{"formula": "SiO₂/Si(110) graded interface with Ga substituted for Si", "case": "1.59·10¹⁴ at./cm²", "xc": "HSE06", "remark": "includes band bending; an idealized interface; this method failed its lab check", "dopant-induced potential step at the SiO₂/Si interface (positive when SiO₂ bands rise relative to Si) [eV]": 0.26}
{"formula": "As occupying the Si site at the SiO₂/Si(001) boundary, rough model", "case": "1.69·10¹⁴ at./cm²", "xc": "HSE06", "remark": "another sort of site lies lower; a nearly equal site gives another shift; includes band bending; an idealized interface; this method failed its lab check", "dopant-induced potential step at the SiO₂/Si interface (positive when SiO₂ bands rise relative to Si) [eV]": -0.39}
{"formula": "substitutional P at the SiO₂/Si(111) interface, Si site, abrupt interface model", "case": "1.95·10¹⁴ at./cm²", "xc": "r²SCAN", "remark": "includes band bending; an idealized interface; this method failed its lab check", "dopant-induced potential step at the SiO₂/Si interface (positive when SiO₂ bands rise relative to Si) [eV]": -0.68}